## RuMo2Se4 (001) [P-1]
r²SCAN+rVV10 results
surface energy per unit area: 0.5 J m⁻²